Relaxed structures from a DFT study of these cases:
- tetrakis(ethylmethylamido)hafnium adsorbed on amorphous InGaZnO4 with 6.9 OH per nm²
- the reaction O-H* + Hf(NEtMe)4 → O-Hf(NEtMe)3* + HNEtMe (Hf(NEtMe)4 = tetrakis(ethylmethylamido)hafnium) on amorphous InGaZnO4 with 6.9 OH per nm²
- the reaction Hf(NEtMe)4 → Hf(NEtMe)3* + NEtMe* (Hf(NEtMe)4 = tetrakis(ethylmethylamido)hafnium) on amorphous InGaZnO4 with 6.9 OH per nm²

They can include metastable forms and reference structures, such as a clean host or a free molecule. Learned potentials proposed many of the starting structures, and made any amorphous part.

A slab (C12Ga24H60HfIn24N4O110Zn24), relaxed in r2SCAN+rVV10 with the first 98 atoms held:
259
Lattice="15.4868 0 0 -0.1021 15.0352 0 0 0 35" pbc="T T F"
H 13.029 4.179 6.038
H 4.184 5.554 6
H 5.234 11.696 6.038
H 11.877 13.072 6
O 13.683 4.069 6.732
H 7.177 4.803 6.737
O 5.889 11.587 6.732
H 14.869 12.321 6.737
O 13.054 0.759 7.05
O 4.207 5.426 6.95
O 5.259 8.277 7.05
O 11.899 12.943 6.95
H 0.749 6.621 7.134
H 8.441 14.139 7.134
O 7.815 4.482 7.381
O 0.02 12 7.381
H 9.416 5.014 7.561
H 1.622 12.531 7.561
Zn 7.619 2.545 7.902
Zn 15.311 10.063 7.902
O 5.814 2.281 8.016
Zn 14.177 5.475 8.03
O 0.263 6.619 7.963
O 13.507 9.799 8.016
Zn 6.383 12.993 8.03
O 7.955 14.137 7.963
In 13.474 2.422 8.124
Zn 4.81 3.883 8.088
Ga 4.793 6.894 8.071
In 5.679 9.94 8.124
Zn 12.502 11.401 8.088
Ga 12.486 14.412 8.071
O 10.193 4.968 8.162
O 2.399 12.485 8.162
O 9.234 1.816 8.442
O 1.44 9.334 8.442
O 5.685 5.521 9.051
O 12.799 6.346 9.114
O 13.377 13.039 9.051
O 5.005 13.863 9.114
O 3.44 1.095 9.243
Ga 9.948 3.357 9.173
Zn 7.566 5.383 9.236
O 11.132 8.613 9.243
Ga 2.154 10.875 9.173
Zn 15.258 12.901 9.236
O 14.334 3.949 9.269
O 6.54 11.467 9.269
O 11.721 3.012 9.376
O 3.424 4.023 9.447
H 2.582 4.517 9.396
In 10.544 6.698 9.402
O 3.927 10.53 9.376
O 11.116 11.54 9.447
H 10.275 12.035 9.396
In 2.75 14.216 9.402
O 3.55 7.158 9.45
O 11.243 14.675 9.45
In 5.529 0.868 9.578
In 1.426 7.387 9.645
In 13.221 8.385 9.578
In 9.118 14.905 9.645
O 13.867 1.059 9.787
O 6.073 8.577 9.787
O 8.496 6.919 9.881
O 0.701 14.437 9.881
O 8.463 3.826 10.243
O 0.668 11.343 10.243
O 7.379 0.467 10.582
In 12.734 4.636 10.6
O 1.461 5.46 10.619
O 15.071 7.985 10.582
In 4.939 12.153 10.6
O 9.153 12.978 10.619
Ga 15.463 0.855 10.681
O 1.015 2.371 10.734
Zn 0.083 4.048 10.749
Ga 7.668 8.373 10.681
O 8.707 9.889 10.734
Zn 7.775 11.566 10.749
In 12.019 1.399 10.783
In 4.501 5.53 10.838
In 4.225 8.917 10.783
In 12.194 13.047 10.838
In 3.087 2.375 10.89
In 10.779 9.893 10.89
O 10.985 5.633 11.12
O 3.19 13.151 11.12
O 5.166 2.21 11.183
O 12.858 9.728 11.183
O 9.916 1.225 11.385
Zn 8.12 2.108 11.381
O 2.121 8.743 11.385
Zn 0.326 9.626 11.381
Zn 7.973 4.783 11.968
O 14.294 5.046 11.964
Zn 0.179 12.3 11.968
O 6.499 12.564 11.964
O 6.31 5.736 11.881
O 14.007 13.254 11.876
O 12.485 3.005 11.969
O 4.691 10.516 11.967
O 2.74 0.625 12.109
O 10.45 8.146 12.13
O 3.541 4.286 12.205
O 11.226 11.8 12.211
Zn 14.927 6.864 12.263
Zn 7.152 14.398 12.294
Ga 1.914 5.076 12.426
Ga 9.598 12.593 12.437
O 11.986 14.938 12.433
O 15.102 0.857 12.521
O 4.283 7.416 12.464
O 7.314 8.348 12.529
O 7.437 2.983 12.904
Ga 10.615 6.36 12.88
O 15.142 10.492 12.9
Ga 2.808 13.877 12.862
Ga 10.365 0.484 13.095
Ga 6.083 7.096 13.097
Ga 2.561 8.015 13.051
Ga 13.779 14.626 13.081
O 0.949 3.721 13.227
O 1.353 6.645 13.215
O 8.599 11.22 13.19
O 9.031 14.162 13.212
In 5.401 2.339 13.284
O 9.218 5.148 13.323
In 13.128 9.803 13.285
O 1.423 12.66 13.321
In 1.464 1.618 13.447
In 9.156 9.135 13.453
In 13.242 3.879 13.612
In 5.476 11.396 13.596
O 6.252 0.372 13.658
O 14.004 7.862 13.67
O 12.072 5.658 13.909
O 4.248 13.132 13.877
O 10.205 1.944 14.195
Zn 8.917 3.35 14.152
O 2.384 9.427 14.175
Zn 1.116 10.865 14.166
O 2.003 14.851 14.444
O 3.492 2.286 14.508
O 9.765 7.333 14.46
O 11.216 9.742 14.535
O 5.433 3.926 14.795
Ga 13.444 6.548 14.81
Ga 5.561 14.081 14.754
O 14.364 14.452 14.821
O 6.556 6.92 14.871
O 13.228 11.303 14.853
O 13.049 2.35 15.047
Ga 0.618 4.095 15.029
O 14.474 4.963 15.015
H 0.554 7.402 15.019
O 5.251 9.843 15.007
Ga 8.263 11.602 14.997
O 6.679 12.552 15.013
H 6.299 4.078 15.234
Zn 8.453 6.116 15.199
Zn 0.715 13.597 15.186
H 14.086 11.425 15.315
O 0.689 2.268 15.443
O 8.344 9.782 15.425
O 11.398 14.881 15.39
Ga 11.426 1.683 15.568
Ga 3.581 9.341 15.581
O 9.876 12.219 15.554
Zn 14.552 1.335 15.736
O 8.064 4.252 15.69
O 2.188 4.793 15.71
Zn 6.74 8.827 15.722
O 0.323 11.741 15.745
Ga 3.821 3.731 15.786
O 3.581 7.495 15.792
Ga 11.556 11.204 15.759
O 0.523 7.249 15.973
In 2.882 0.774 16.074
In 10.607 8.261 16.085
Zn 13.133 13.944 16.212
Zn 5.262 6.538 16.308
O 12.569 7.281 16.303
O 4.721 14.773 16.275
Ga 2.138 6.532 16.476
H 0.824 11.46 16.524
Ga 10.421 13.729 16.479
H 8.317 3.986 16.58
H 13.166 7.811 16.846
O 2.852 10.43 16.842
H 5.403 0.235 16.867
O 11.94 12.683 16.937
O 9.197 7.001 17.016
O 1.395 14.513 16.996
O 4.422 5.052 17.137
H 3.443 11.153 17.071
O 10.739 2.171 17.177
O 3.644 2.369 17.153
O 11.36 9.899 17.188
O 14.099 0.314 17.342
H 6.152 3.469 17.446
O 6.342 7.852 17.382
H 11.106 2.988 17.526
H 8.486 7.381 17.549
O 9.211 14.493 17.543
H 7.169 1.282 17.587
H 0.684 14.859 17.551
H 9.568 0.378 17.701
H 13.541 0.72 18.011
H 3.257 2.62 18.047
H 0 8.138 17.991
H 11.045 10.251 18.025
H 1.05 3.823 18.052
H 5.92 8.345 18.091
H 1.109 2.103 18.363
C 6.529 3.18 18.425
N 2.246 6.515 18.408
H 2.529 8.66 18.381
C 6.658 1.657 18.481
H 7.545 3.612 18.521
H 5.661 1.212 18.558
H 0.329 5.677 18.553
H 3.993 7.701 18.562
C 2.936 7.754 18.839
C 1.167 3.09 18.857
C 0.904 6.466 19.043
C 0.085 7.755 19.009
Hf 3.891 4.783 19.09
H 7.24 1.312 19.336
H 14.542 3.187 19.281
N 2.492 3.268 19.446
N 5.667 3.759 19.443
H 14.57 7.543 19.392
H 0.516 8.532 19.64
C -0.001 3.191 19.832
H 2.887 7.852 19.925
H 2.593 1.241 20.066
H 1.032 6.163 20.089
H 5.916 6.676 20.089
H 0.048 4.111 20.417
C 2.774 2.254 20.459
H 15.469 2.348 20.523
H 3.819 2.309 20.765
C 6.243 3.533 20.759
H 7.294 3.862 20.793
N 4.134 5.851 20.819
H 6.237 2.472 21.046
C 5.269 6.734 20.972
H 4.96 7.787 21.095
H 2.154 2.377 21.355
H 5.686 4.082 21.516
H 2.31 5.321 21.653
H 5.901 6.479 21.833
C 3.19 5.917 21.92
H 2.833 6.954 22.057
H 4.021 4.357 23.179
C 3.726 5.405 23.257
H 4.59 5.979 23.593
H 2.956 5.487 24.027

A slab (Ga24H28In24O110Zn24), relaxed in r2SCAN+rVV10 with the first 98 atoms held:
210
Lattice="15.4868 0 0 -0.1021 15.0352 0 0 0 35" pbc="T T F"
H 13.029 4.179 6.038
H 4.184 5.554 6
H 5.234 11.696 6.038
H 11.877 13.072 6
O 13.683 4.069 6.732
H 7.177 4.803 6.737
O 5.889 11.587 6.732
H 14.869 12.321 6.737
O 13.054 0.759 7.05
O 4.207 5.426 6.95
O 5.259 8.277 7.05
O 11.899 12.943 6.95
H 0.749 6.621 7.134
H 8.441 14.139 7.134
O 7.815 4.482 7.381
O 0.02 12 7.381
H 9.416 5.014 7.561
H 1.622 12.531 7.561
Zn 7.619 2.545 7.902
Zn 15.311 10.063 7.902
O 5.814 2.281 8.016
Zn 14.177 5.475 8.03
O 0.263 6.619 7.963
O 13.507 9.799 8.016
Zn 6.383 12.993 8.03
O 7.955 14.137 7.963
In 13.474 2.422 8.124
Zn 4.81 3.883 8.088
Ga 4.793 6.894 8.071
In 5.679 9.94 8.124
Zn 12.502 11.401 8.088
Ga 12.486 14.412 8.071
O 10.193 4.968 8.162
O 2.399 12.485 8.162
O 9.234 1.816 8.442
O 1.44 9.334 8.442
O 5.685 5.521 9.051
O 12.799 6.346 9.114
O 13.377 13.039 9.051
O 5.005 13.863 9.114
O 3.44 1.095 9.243
Ga 9.948 3.357 9.173
Zn 7.566 5.383 9.236
O 11.132 8.613 9.243
Ga 2.154 10.875 9.173
Zn 15.258 12.901 9.236
O 14.334 3.949 9.269
O 6.54 11.467 9.269
O 11.721 3.012 9.376
O 3.424 4.023 9.447
H 2.582 4.517 9.396
In 10.544 6.698 9.402
O 3.927 10.53 9.376
O 11.116 11.54 9.447
H 10.275 12.035 9.396
In 2.75 14.216 9.402
O 3.55 7.158 9.45
O 11.243 14.675 9.45
In 5.529 0.868 9.578
In 1.426 7.387 9.645
In 13.221 8.385 9.578
In 9.118 14.905 9.645
O 13.867 1.059 9.787
O 6.073 8.577 9.787
O 8.496 6.919 9.881
O 0.701 14.437 9.881
O 8.463 3.826 10.243
O 0.668 11.343 10.243
O 7.379 0.467 10.582
In 12.734 4.636 10.6
O 1.461 5.46 10.619
O 15.071 7.985 10.582
In 4.939 12.153 10.6
O 9.153 12.978 10.619
Ga 15.463 0.855 10.681
O 1.015 2.371 10.734
Zn 0.083 4.048 10.749
Ga 7.668 8.373 10.681
O 8.707 9.889 10.734
Zn 7.775 11.566 10.749
In 12.019 1.399 10.783
In 4.501 5.53 10.838
In 4.225 8.917 10.783
In 12.194 13.047 10.838
In 3.087 2.375 10.89
In 10.779 9.893 10.89
O 10.985 5.633 11.12
O 3.19 13.151 11.12
O 5.166 2.21 11.183
O 12.858 9.728 11.183
O 9.916 1.225 11.385
Zn 8.12 2.108 11.381
O 2.121 8.743 11.385
Zn 0.326 9.626 11.381
Zn 7.973 4.783 11.968
O 14.294 5.046 11.964
Zn 0.179 12.3 11.968
O 6.499 12.564 11.964
O 6.311 5.729 11.88
O 14.004 13.247 11.88
O 12.491 3.001 11.97
O 4.698 10.517 11.97
O 2.744 0.629 12.116
O 10.436 8.146 12.114
O 3.535 4.281 12.211
O 11.227 11.799 12.212
Zn 14.953 6.872 12.292
Zn 7.159 14.391 12.291
Ga 1.907 5.073 12.436
O 4.292 7.416 12.437
Ga 9.6 12.591 12.436
O 11.986 14.934 12.436
O 15.101 0.849 12.521
O 7.307 8.366 12.521
O 7.452 2.98 12.903
Ga 10.603 6.367 12.863
O 15.145 10.498 12.902
Ga 2.808 13.885 12.863
Ga 10.365 0.484 13.086
Ga 6.085 7.102 13.082
Ga 2.568 8.003 13.084
Ga 13.778 14.62 13.082
O 0.903 3.705 13.194
O 1.345 6.643 13.214
O 8.596 11.223 13.194
O 9.037 14.161 13.214
In 5.426 2.313 13.279
O 9.209 5.161 13.326
In 13.118 9.829 13.279
O 1.415 12.678 13.326
In 1.456 1.619 13.444
In 9.149 9.137 13.442
In 13.266 3.89 13.598
In 5.472 11.407 13.599
O 6.264 0.361 13.657
O 13.957 7.878 13.658
O 12.037 5.623 13.886
O 4.244 13.142 13.886
Zn 8.927 3.354 14.148
Zn 1.133 10.872 14.148
O 10.214 1.948 14.175
O 2.419 9.464 14.173
O 3.516 2.259 14.529
O 9.799 7.348 14.453
O 11.207 9.779 14.528
O 2.005 14.866 14.454
O 5.526 3.83 14.833
Ga 13.35 6.57 14.765
O 6.665 6.939 14.826
O 13.222 11.341 14.838
Ga 5.558 14.087 14.764
O 14.361 14.455 14.825
Ga 0.575 4.099 14.998
O 14.479 5.051 15.011
Ga 8.267 11.614 14.999
O 6.685 12.567 15.012
O 13.062 2.389 15.06
O 5.265 9.91 15.065
Zn 8.51 6.098 15.183
Zn 0.719 13.614 15.186
H 6.388 3.953 15.286
H 14.084 11.463 15.292
O 0.677 2.275 15.438
O 3.725 7.413 15.446
O 8.369 9.79 15.438
O 11.415 14.923 15.428
O 2.185 4.739 15.544
O 9.875 12.253 15.548
Ga 11.424 1.729 15.557
Ga 3.625 9.254 15.56
Zn 14.545 1.335 15.729
Ga 3.86 3.72 15.749
O 8.128 4.234 15.733
Zn 6.748 8.851 15.728
O 0.341 11.748 15.736
Ga 11.553 11.236 15.75
In 2.865 0.806 16.091
In 10.551 8.326 16.092
Zn 5.436 6.45 16.231
Zn 13.13 13.963 16.224
O 12.508 7.299 16.275
O 4.717 14.815 16.276
Ga 2.723 6.241 16.487
Ga 10.417 13.76 16.483
H 8.517 3.956 16.57
H 0.745 11.465 16.564
H 5.407 0.268 16.864
O 4.238 5.187 16.945
H 13.095 7.788 16.862
O 11.931 12.705 16.942
O 9.18 7.026 17.009
O 1.391 14.544 17.012
O 10.651 2.322 17.091
O 2.838 9.872 17.078
O 3.669 2.419 17.186
O 11.359 9.936 17.187
O 14.128 0.314 17.345
O 6.342 7.831 17.349
H 11.159 3.006 17.535
O 1.494 7.001 17.533
H 8.451 7.383 17.535
H 3.353 10.546 17.527
O 9.198 14.528 17.534
H 0.663 14.902 17.539
H 9.537 0.421 17.666
H 1.722 7.931 17.666
H 13.605 0.715 18.044
H 3.365 2.784 18.022
H 11.051 10.301 18.021
H 5.826 8.231 18.053
